According to rev-vdW-DF2//r²SCAN+rVV10, the etch step *RuCl2 + *Cl → RuCl3(g) (the Ru is an adatom, and takes Cl from the terrace) on Ru(0001) with 6.0 Cl per nm² on its terrace (1.01 nm² cell) (remark: not checked against measurements; the open-shell product is less sure) has a reaction energy to the separated products of 4.43 eV and a product desorption energy, starting from its lowest-energy adsorption mode found of 4.64 eV.
According to rev-vdW-DF2, *BHBr → *BBr + *H over Mo(321) (remark: not checked against measurements) has an energy of reaction with all species adsorbed separately of -0.71 eV.
According to rev-vdW-DF2//r²SCAN+rVV10, the reaction O-[C3H9Si]* + Ru(EtCp)2 → O-Ru(EtCp)* + [C3H9Si]EtCp (Ru(EtCp)2 = bis(ethylcyclopentadienyl)ruthenium) at a full inhibitor layer of (dimethylamino)trimethylsilane (bound by SiMe3(NMe2) + H* → SiC3H9* + C2H7N; 0.7 per nm²) on methylated a-SiO2 (SiOCH model) with 2.8 Si-CH3 and 1.4 OH per nm² (1.45 nm² of surface per supercell) (remark: not checked against measurements; one patch of a glass that a learned potential made; the slab may have a lower form) has an energy of the adsorbed products relative to the separated reactants of 2.37 eV and a ΔE_rxn (separated reactants → separated products) of 3.40 eV.
At the rev-vdW-DF2 level, cyclo[CH2CH2CH2CH2CH2CH]* + * → cyclo[CH2CH2CH2CH2CHCH]* + H* over Ir(111) (remark: not checked against measurements) shows an energy of reaction with all species adsorbed separately of -0.13 eV.